Computed values

- CaCu5-type YCu5 (space group P6/mmm), r2SCAN structure: HSE06 hybrid DFT ballistic conductance per unit area across the (0001) plane 0.959 ×10¹⁵ S/m², ballistic conductance per unit area across the (10-10) plane 0.598 ×10¹⁵ S/m², ballistic conductance per unit area across the (11-20) plane 0.630 ×10¹⁵ S/m², ballistic conductance per unit area across the (10-11) plane 0.873 ×10¹⁵ S/m²
- tetragonal Sr2Cu6P5 (space group I4/mmm), DFT-r2SCAN optimised crystal structure: r2SCAN + SOC ballistic conductance per unit area across the (001) plane 0.192 ×10¹⁵ S/m², ballistic conductance per unit area across the (100) plane 0.262 ×10¹⁵ S/m², ballistic conductance per unit area across the (110) plane 0.253 ×10¹⁵ S/m², ballistic conductance per unit area across the (101) plane 0.262 ×10¹⁵ S/m², ballistic conductance per unit area across the (111) plane 0.253 ×10¹⁵ S/m²
- orthorhombic HfGa (space group Pbcm), structure relaxed with r2SCAN, axes chosen so that a > b > c: DFT (PBEsol) ballistic conductance per unit area across the (111) plane 0.305 ×10¹⁵ S/m²
- CaGaGe (space group P63/mmc), r2SCAN structure: LAK ballistic conductance per unit area across the (0001) plane 0.203 ×10¹⁵ S/m², ballistic conductance per unit area across the (10-10) plane 0.118 ×10¹⁵ S/m², ballistic conductance per unit area across the (11-20) plane 0.113 ×10¹⁵ S/m², ballistic conductance per unit area across the (10-11) plane 0.125 ×10¹⁵ S/m²
- B2 YIn (space group Pm-3m), DFT-r2SCAN optimised crystal structure: DFT (PBEsol) ballistic conductance per unit area across the (001) plane 0.338 ×10¹⁵ S/m², ballistic conductance per unit area across the (110) plane 0.352 ×10¹⁵ S/m², ballistic conductance per unit area across the (111) plane 0.349 ×10¹⁵ S/m²
- Ni3Sn-type La3Al (space group P63/mmc), r2SCAN structure: LAK ballistic conductance per unit area across the (0001) plane 0.380 ×10¹⁵ S/m², ballistic conductance per unit area across the (10-10) plane 0.539 ×10¹⁵ S/m², ballistic conductance per unit area across the (11-20) plane 0.533 ×10¹⁵ S/m², ballistic conductance per unit area across the (10-11) plane 0.478 ×10¹⁵ S/m²
- tetragonal Ta2OsB2 (space group P4/mnc), DFT-r2SCAN optimised crystal structure: r2SCAN meta-GGA ballistic conductance per unit area across the (001) plane 0.430 ×10¹⁵ S/m², ballistic conductance per unit area across the (100) plane 0.415 ×10¹⁵ S/m², ballistic conductance per unit area across the (110) plane 0.407 ×10¹⁵ S/m², ballistic conductance per unit area across the (101) plane 0.430 ×10¹⁵ S/m², ballistic conductance per unit area across the (111) plane 0.427 ×10¹⁵ S/m²
- α-CaGe2, DFT-r2SCAN optimised crystal structure: r2SCAN meta-GGA ballistic conductance per unit area across the (0001) plane 0.0556 ×10¹⁵ S/m², ballistic conductance per unit area across the (10-10) plane 0.0692 ×10¹⁵ S/m², ballistic conductance per unit area across the (11-20) plane 0.0698 ×10¹⁵ S/m², ballistic conductance per unit area across the (10-11) plane 0.0691 ×10¹⁵ S/m²
- B2 NiAl (space group Pm-3m): RPBE (remark: not checked against measurements) ballistic conductance per unit area across the (001) plane 0.961 ×10¹⁵ S/m², ballistic conductance per unit area across the (110) plane 0.997 ×10¹⁵ S/m², ballistic conductance per unit area across the (111) plane 1.04 ×10¹⁵ S/m², ballistic conductance per area, mean over all planes 0.999 ×10¹⁵ S/m²
- tetragonal LuAu2 (space group I4/mmm), DFT-r2SCAN optimised crystal structure: r2SCAN meta-GGA ballistic conductance per unit area across the (001) plane 0.491 ×10¹⁵ S/m², ballistic conductance per unit area across the (100) plane 0.449 ×10¹⁵ S/m², ballistic conductance per unit area across the (110) plane 0.478 ×10¹⁵ S/m², ballistic conductance per unit area across the (101) plane 0.474 ×10¹⁵ S/m², ballistic conductance per unit area across the (111) plane 0.478 ×10¹⁵ S/m²
- D019 Ni3Sn, DFT-r2SCAN optimised crystal structure: DFT (PBEsol) ballistic conductance per unit area across the (0001) plane 0.841 ×10¹⁵ S/m², ballistic conductance per unit area across the (10-10) plane 0.438 ×10¹⁵ S/m², ballistic conductance per unit area across the (11-20) plane 0.457 ×10¹⁵ S/m², ballistic conductance per unit area across the (10-11) plane 0.678 ×10¹⁵ S/m²
- tetragonal YZnSn2 (space group P4/nmm), DFT-r2SCAN optimised crystal structure: r2SCAN + SOC ballistic conductance per unit area across the (001) plane 0.349 ×10¹⁵ S/m², ballistic conductance per unit area across the (100) plane 0.518 ×10¹⁵ S/m², ballistic conductance per unit area across the (110) plane 0.479 ×10¹⁵ S/m², ballistic conductance per unit area across the (101) plane 0.499 ×10¹⁵ S/m², ballistic conductance per unit area across the (111) plane 0.471 ×10¹⁵ S/m²
- hexagonal Hg (space group P6/mmm), DFT-r2SCAN optimised crystal structure: HSE06 hybrid DFT (remark: the lattice has imaginary phonons at 295 K in one or more functionals) ballistic conductance per unit area across the (0001) plane 0.237 ×10¹⁵ S/m², ballistic conductance per unit area across the (10-10) plane 0.299 ×10¹⁵ S/m², ballistic conductance per unit area across the (11-20) plane 0.299 ×10¹⁵ S/m², ballistic conductance per unit area across the (10-11) plane 0.260 ×10¹⁵ S/m²
- B2 HfRu (space group Pm-3m), r2SCAN structure: DFT (PBEsol) ballistic conductance per unit area across the (001) plane 0.350 ×10¹⁵ S/m², ballistic conductance per unit area across the (110) plane 0.345 ×10¹⁵ S/m², ballistic conductance per unit area across the (111) plane 0.341 ×10¹⁵ S/m²
- LuAuSi (space group P-6m2), r2SCAN structure: r2SCAN meta-GGA ballistic conductance per unit area across the (0001) plane 0.0954 ×10¹⁵ S/m², ballistic conductance per unit area across the (10-10) plane 0.109 ×10¹⁵ S/m², ballistic conductance per unit area across the (11-20) plane 0.109 ×10¹⁵ S/m², ballistic conductance per unit area across the (10-11) plane 0.113 ×10¹⁵ S/m²
- orthorhombic LuNiGa (space group Pnma), at the r2SCAN equilibrium geometry, lattice constants ordered b < a < c: r2SCAN + SOC ballistic conductance per unit area across the (111) plane 0.551 ×10¹⁵ S/m²